DFT results

formula & symmetry & method & remark & energy of mixing from TiVGe2 and TiVSi2 in the Pmm2 structure [meV/atom] \\
\hline
Ti$_{2}$V$_{2}$Si$_{3}$Ge & Fmm2 & TPSS & doubtful: it includes the strain energy of another functional's geometry & 8.892 \\